compound	symmetry	case	method	remark	result
electron-induced heterolytic cleavage BF2(NH2) → BF(NH2)⁺ + F⁻ in the gas phase	-	-	CCSD(T)//ωB97X-D3(BJ)	not checked against measurements	0 K thermochemical threshold energy 11.17 eV
gaseous ZnEt(NEt2)	-	name: (diethylamido)(ethyl)zinc	binary-encounter-Bethe (BEB) theory on Hartree-Fock orbitals with an ωB97M-V threshold	not checked against measurements	Maxwellian EII rate coefficient at kT_e = 2 eV 8.3e-16 m³/s; Maxwellian EII rate coefficient at kT_e = 3 eV 5.1e-15 m³/s; Maxwellian EII rate coefficient at kT_e = 5 eV 2.9e-14 m³/s; Maxwellian EII rate coefficient at kT_e = 10 eV 1.5e-13 m³/s
bixbyite In2O3	Ia-3	vacancy of In, charge +2, spin 3/2, on the In site with 6 O at a mean 2.19 Å, about C2 symmetry, nucleus: In with 6 O at 2.13 to 2.23 Å, 2.18 Å from the atom with the most spin, mean of 2 alike	HSE	a lower, rearranged state exists; the state is in doubt; the ground state is unsure; the isotropic part lacks core polarization	Fermi contact hyperfine parameter a of ¹¹⁵In -30.1 MHz; ¹¹⁵In dipolar hyperfine coupling T (A∥ = A_iso + 2T) -0.67 MHz
clean NiSi(010) slab (Miller indices referred to the Pnma cell with b shortest)	-	Cl atom (in Cl3MoO; bonded to Mo, and to Ni of the surface; one of 2 alike) of reacted MoOCl4 (split into Cl3MoO (on Ni and Si) and Cl (on Si)), coverage 0.89 per nm²	PBEsol ΔSCF on r2SCAN+rVV10 geometries	not checked against measurements; the thin slab distorts; the surface is metastable, as it has a lower form; other products may be lower	Cl 2p3/2 BE shift (after adding the work function of the surface without adsorbates, reference: Cl attached to Mo in MoOCl4 vapor) -2.86 eV
adsorbed NO on amorphous SiO2 at an OH coverage of 4.1 groups per nm²	-	coverage 0.69 per nm², intact	HSE06-D3//r2SCAN+rVV10	the same calculation in r2SCAN+rVV10 missed its lab check; one small patch, and a learned potential made the glass; the surface is metastable, as it has a lower form	electronic adsorption energy ΔE_ads, exothermic negative -0.27 eV
fcc Cu Σ5 (310)[001] symmetric tilt grain boundary with B segregant	-	interstitial, 2.47 solute atoms per nm²	PBEsol + Landauer transport	the same calculation in r2SCAN missed its lab check on pure metals' clean boundaries; may not be converged	added area-specific resistance vs. the undoped boundary 0.073 fΩ m²; area-normalized resistance 0.224 fΩ m²; mean electron reflection probability 20.4 %; Landauer conductance divided by cross-sectional area 0.9126 ×10¹⁵ S/m²
hydroxyl-terminated monoclinic-phase HfO2(-111) carrying 2.3 singly coordinated and 2.3 bridging OH groups per nm², after 3.1 OH groups per nm² were each replaced by one Cl	-	1.31 nm² cell	rev-vdW-DF2//r2SCAN+rVV10	-	surface-modification-induced change in vacuum level relative to the electrostatic potential at the slab center 0.55 eV
Si4O5N2 on Si(001)	-	Si atom (bonded to 3 N at 1.73 to 1.76 Å and 1 Si at 2.38 Å; 1.5 Å from the defect's centre; 2.7 Å into the amorphous Si4O5N2 from the interface) at an O vacancy (charge 0; 1.3 Å into the amorphous Si4O5N2 from the interface) in a stack	HSE06 ΔSCF	atoms' shifts narrowly missed their lab check; one small model of the interface; the frozen core made Si's shifts 12% too large in test molecules	ΔEB(Si 2p) relative to the same atom in the defect-free system -0.82 eV
wurtzite Ga0.75Sc0.25N with O on 12.5% of the anion sites and compensating vacancies on 4.17% of the cation sites	-	stress-free, one quasi-random Ga34Sc12N42O6 cell, single domain	r²SCAN	not checked against measurements	stiffness matrix element C11 271 GPa; stiffness matrix element C12 129 GPa; stiffness matrix element C13 103 GPa; stiffness matrix element C33 241 GPa; stiffness matrix element C44 76 GPa
CH3C(CH2)OH on Rh(111)	-	-	rev-vdW-DF2	this method missed its lab check	adsorbate binding energy (negative = attractive) -1.36 eV; formation energy E_f with respect to gaseous CH4, H2O and H2 1.99 eV
amorphous 1:1:2 indium-gallium-zinc oxide	-	90 O atoms, defect-free, quenched sample 6	HSE06 on r2SCAN geometries	such values missed their lab check; a learned potential made the glass	¹⁷O C_Q magnitude averaged over all sites 3.68 MHz; mean absolute ¹⁷O quadrupolar coupling constant C_Q over the 35 sites coordinated by 3 metal atoms 5.26 MHz; mean absolute ¹⁷O quadrupolar coupling constant C_Q over the 54 sites coordinated by 4 metal atoms 2.67 MHz
Ge-doped monoclinic Hf0.5Zr0.5O2 (P21/c) with 6.25% of cation sites substituted	-	clamped to the polar phase's (001) plane at 0% biaxial strain, in its own lowest orientation, one quasi-random Hf15Zr15Ge2O64 cell	r²SCAN	not checked against measurements	shortest axis of the pseudocubic unit cell 5.028 Å; intermediate axis length of the pseudocubic unit cell 5.281 Å; longest cell edge in the pseudocubic setting 5.302 Å
clean (100)-oriented TiN surface	-	N atom (bonded to 3 F, and to Ti of the surface) of intact adsorbed NF3, coverage 0.86 per nm²	RPBE ΔSCF on r2SCAN+rVV10 geometries	its lab check passed, but had no case like this; at best metastable, as a reacted form is lower	N 1s core-level binding energy (CLBE, Fermi-level reference, aligned to one measured peak) 404.73 eV; N 1s relative binding energy (substrate line set to zero) 7.51 eV
the gas-phase dissociation (CF3)2CHOH → CF3CHOH + CF3	-	parent molecule: hexafluoroisopropanol	r2SCAN-D4//ωB97X-D3(BJ)	not checked against measurements	bond dissociation energy at 0 K 3.44 eV
InGaZnO4 quenched into the amorphous state at 3 K ps⁻¹	-	O atom (bonded to 3 Ga; 3.99 Å from the defect) at interstitial H (charge +1; as a hydroxyl; nearest metals Ga at 2.5 Å, Ga at 2.6 Å, In at 2.6 Å, In at 2.7 Å and In at 2.7 Å)	r²SCAN	such values missed their lab check; a learned potential made the glass	electric quadrupole coupling constant C_Q of the O-17 nucleus 5.32 MHz; ηQ 0.34
gaseous Pd(CO)4	-	name: tetracarbonylpalladium	ωB97M-V without VV10//ωB97X-D3(BJ)	not checked against measurements	average static electronic dipole polarizability 13.7 Å3
near-interface Si dangling bond backed by three Si, SiO2 on Si(001)	-	0.7 Å into the Si from interface 2, total charge 0, reaction: Si• + H2 → Si-H + H	r2SCAN+rVV10	one path at one site in one model; the released atom ends up bonded, not free; an end point may not be fully relaxed; the same calculation in HSE06 missed its lab check	energy of the reaction-path starting point relative to the neutral dangling bond and H2 at infinite separation -0.10 eV; final-state energy on the reaction path, measured from the unreacted neutral dangling bond and isolated H2 0.01 eV; ΔE(∞), reactants and products each at infinite separation 1.22 eV
gas-phase electron-impact dissociative ionization e + WClBr3 → WBr3⁺ + Cl + 2e	-	-	CCSD(T)//ωB97X-D3(BJ)	not checked against measurements; a ground state's spin is unsure	0 K thermochemical threshold energy 11.78 eV
beta-Ga2O3	C2/m, #12	P_{O} center, threefold (two tetrahedral Ga neighbors) O site, charge -1, P relaxed off the site, no free-carrier scattering, 1e20 defects/cm³	r2SCAN + T-matrix and Boltzmann transport	this method missed its lab check on dopants that give free carriers; the defect's scattering is probably a little low	mean defect-induced phonon scattering rate at 1.5 THz 10 ns⁻¹; mean defect-induced phonon scattering rate at 2 THz 78 ns⁻¹; mean defect-induced phonon scattering rate at 3 THz 110 ns⁻¹; mean defect-induced phonon scattering rate at 4 THz 100 ns⁻¹; mean defect-induced phonon scattering rate at 6 THz 95 ns⁻¹
allyl cation formation by electron impact in the gas phase (e + Mo(C3H5) → C3H5⁺ + Mo + 2e)	-	-	B2GP-PLYP-D3(BJ)//ωB97X-D3(BJ)	not checked against measurements	0 K thermochemical threshold energy 9.98 eV
an N dangling bond (backed by two Ga and one Al) near the interface of Si3N4 on the polar faces of Al0.25Ga0.75N	-	1.0 Å into the Al0.25Ga0.75N from interface 2, the N face, (000-1), of Al0.25Ga0.75N against Si3N4, total charge 0, reaction: N-H + H′2 → N-H′ + HH′	HSE06 + transition-state theory with a kT/h prefactor	one path at one site in one model; an end point may not be fully relaxed; more than one step, with one saddle converged; not checked against measurements	log10 of the forward rate constant (s⁻¹) from the ZPE-corrected barrier at 125 °C -6.7; log10 of the forward rate constant (s⁻¹) from the ZPE-corrected barrier at 400 °C 1.5
dual cation-doped m-ZrO2 (P21/c) with La on 12.5% and Ti on 6.25% of cation sites and charge-compensating vacancies on 3.12% of O sites	-	stress-free, one quasi-random Zr26La4Ti2O62 cell	DFT-LDA	not checked against measurements	computed band gap (counting any defect levels) 2.98 eV
TaF5⁻ + AsH3 dissociation channel of gas-phase TaF5(AsH3)⁻	-	-	ωB97M-V//ωB97X-D3(BJ)	not checked against measurements	E_diss at 0 K 0.15 eV
SiFCH3 adsorbed on the Co/Si termination of CoSi(100)	-	-	r2SCAN+rVV10//rev-vdW-DF2	the same calculation in rev-vdW-DF2 missed its lab check; the slab's lower magnetic state isn't used	formation energy relative to CH4(g), SiH4(g), HF(g) and H2(g) -1.82 eV
6-atom Ag cluster on the bare ZrN(100) surface	-	unreacted with the surface	r2SCAN+rVV10	this method missed its lab check; a larger cell may hold a lower, longer shape	energy of the heaped or upright form less the flat-lying form 0.44 eV
bare Ru(0001)	-	NH3 adsorbed, 1.01 nm² cell	rev-vdW-DF2//r2SCAN+rVV10	this method missed its lab check on desorption	molecular adsorption energy (negative if bound) -1.18 eV
clean C54 TiSi2(001) surface	-	surface Ti atom (bonded to 8 Si, and to F of the adsorbate; 0.1 Å above the adsorbate-free surface's top heavy atom) beside intact adsorbed SiF4, coverage 0.64 per nm²	RPBE ΔSCF on r2SCAN+rVV10 geometries	its lab check passed, but had no case like this; the thin slab distorts; the surface is metastable, as it has a lower form; its calibration, in a metal, may not carry over; a bond of the surface opens	Ti 2p3/2 core-level binding energy (CLBE, Fermi-level reference, aligned to one measured peak) 454.18 eV
an SnS-type monolayer of SnTe	-	at +2% strain along the armchair axis with the other axis held, relaxed from a polar start	PBEsol with spin-orbit coupling	not checked against measurements	valence band maximum relative to the vacuum above (at 0.80 of the way from Γ to X) -4.023 eV; EC − E_vac,top at 0.83 of the Γ→Y path -3.637 eV
(100)-oriented Si slab with a 2×1 reconstruction and every dimer atom singly terminated by F	-	one impact of a neutral 5 eV H atom, incident along the normal, on a line that passes 1.31 Å from Si 2.5 Å below the top and 0.63 Å from Si 3.9 Å below the top, slab at 0 K, depths below the host's highest atom, negative above it	r2SCAN molecular dynamics	one trajectory, not a mean	distance of the incident particle from the nearest target atom 0.3 fs into the simulation 2.86 Å; distance of the incident particle from the nearest target atom 2.3 fs into the simulation 2.47 Å; distance of the incident particle from the nearest target atom 4.4 fs into the simulation 2.20 Å; distance of the incident particle from the nearest target atom 6.4 fs into the simulation 2.09 Å; distance of the incident particle from the nearest target atom 8.5 fs into the simulation 2.18 Å; distance of the incident particle from the nearest target atom 10.5 fs into the simulation 2.44 Å
wurtzite ZnO with 66.7% Mg on the cation sublattice	-	(0001) film at -3% biaxial strain, one quasi-random Mg32Zn16O48 cell	GGA-PBEsol	the same calculation in r2SCAN+rVV10 missed its lab check	high-frequency relative permittivity ε∞ perpendicular to c 3.46; high-frequency dielectric constant parallel to the c axis 3.57
B2 NiAl	Pm-3m	Pd on Ni's site	r²SCAN	not checked against measurements	isotropic elastic dipole (positive for lattice expansion) 5.9 eV
P segregated to the Σ3 (111)[1-10] symmetric tilt GB in body-centred cubic Mo	-	interstitial, 1.45 solute atoms per nm²	r²SCAN	-	smallest distance between an phosphorus atom and any molybdenum atom 2.25 Å; Bader charge qB of the P impurity -1.06 e; extra boundary-normal displacement of the grains compared with the clean boundary (positive = expansion) 0.20 Å